1. reaction Ni(CH2CHCH2)(Cp)* → Ni(Cp)* + CH2CHCH2* on Si-terminated NiSi2(111) precovered with 5.2 I per nm², 1.15 nm² cell: rev-vdW-DF2 stretched Ni-C bond length in the TS geometry (bond breaking) 2.40 Å, TS imaginary mode frequency with a frozen slab (absolute value) 85 cm^-1, Bader charge on the adsorbate in the transition state (net) -0.30 e, zero-point energy correction to the forward activation energy -0.08 eV